Calculated properties

According to DFT-r2SCAN, barium aluminum niobate (P6<sub>3</sub>mc) has a net magnetic moment μ of 0.0 μB/atom.

At the DFT-r2SCAN level, Na<sub>2</sub>USiO<sub>6</sub> (P4<sub>2</sub>/m) shows a net magnetic moment μ of 0.0 μB/atom.

According to optB86b-vdW, LaGeBi<sub>2</sub> (Pmma) has a net magnetic moment μ of 0.0 μB/atom.

According to DFT-r2SCAN, BaLa2Cu2O7 (I4/mmm) has a net magnetic moment μ of 0.0 μB/atom.

At the DFT-r2SCAN level, the nickel ruthenium aluminum telluride Ni<sub>6</sub>Ru<sub>7</sub>Al<sub>12</sub>Te (P-4m2) shows a net magnetic moment μ of 0.0 μB/atom.

According to r2SCAN+rVV10, Ti<sub>2</sub>PTe<sub>2</sub> (P-3c1) has a net magnetic moment μ of 0.0 μB/atom.

According to DFT-r2SCAN, the chromium carbide Cr<sub>6</sub>C<sub>5</sub> (C2/m) has a net magnetic moment μ of 0.0 μB/atom.

At the DFT-r2SCAN level, the indium aluminum nitride InAl<sub>3</sub>N<sub>4</sub> (Cm) shows a net magnetic moment μ of 0.0 μB/atom.

At the DFT-r2SCAN level, the barium scandium osmium germanide BaSc<sub>2</sub>OsGe (P4/nmm) shows a net magnetic moment μ of 0.0 μB/atom.

At the DFT-r2SCAN level, Ta<sub>3</sub>VSb<sub>12</sub>O<sub>32</sub> (P1) shows a net magnetic moment μ of 0.0 μB/atom.

At the DFT-r2SCAN level, lithium potassium tungstate (Cc) shows a net magnetic moment μ of 0.0 μB/atom.

At the r2SCAN+U level, samarium nickelate (R-3) (remark: 4f moments left out) shows a net magnetic moment μ of 0.2 μB/atom.

At the DFT-PBEsol level, the sodium neodymium cobalt silicide NaNd<sub>2</sub>Co<sub>2</sub>Si<sub>2</sub> (I4/mmm) (remark: 4f moments left out; the magnetic order is undecided) shows a net magnetic moment μ of 0.0 μB/atom.

According to DFT-PBEsol, the barium niobium oxide Ba<sub>2</sub>Nb<sub>4</sub>O<sub>7</sub> (I4/mmm) has a net magnetic moment μ of 0.0 μB/atom.

According to DFT-r2SCAN, V5Ni2Si (Pmm2) has a net magnetic moment μ of 0.0 μB/atom.

At the DFT-r2SCAN level, Sc<sub>4</sub>Ge<sub>2</sub>AsSe (R-3m) shows a net magnetic moment μ of 0.0 μB/atom.

According to DFT-r2SCAN, Y<sub>3</sub>SbO<sub>7</sub> (Cmcm) has a net magnetic moment μ of 0.0 μB/atom.

According to HSE06+D3, Ca<sub>5</sub>TeSe<sub>3</sub>S (R3m) has a net magnetic moment μ of 0.0 μB/atom.

According to DFT-r2SCAN, the yttrium germanide Y<sub>2</sub>Ge<sub>3</sub> (Immm) has a net magnetic moment μ of 0.0 μB/atom.

According to DFT-r2SCAN, the sodium chromium oxide NaCr<sub>2</sub>O<sub>4</sub> (Fd-3m) has a net magnetic moment μ of 0.7 μB/atom.

According to r2SCAN+rVV10, TaW7 (Im-3m) has a net magnetic moment μ of 0.0 μB/atom.

At the r2SCAN+rVV10 level, ZrCl4 (P2/c) shows a net magnetic moment μ of 0.0 μB/atom.

At the DFT-r2SCAN level, Zr(TeO<sub>3</sub>)<sub>2</sub> (P4<sub>1</sub>2<sub>1</sub>2) shows a net magnetic moment μ of 0.0 μB/atom.

At the r2SCAN+rVV10 level, RbZr<sub>2</sub>SeS<sub>3</sub> (Cmcm) shows a net magnetic moment μ of 0.1 μB/atom.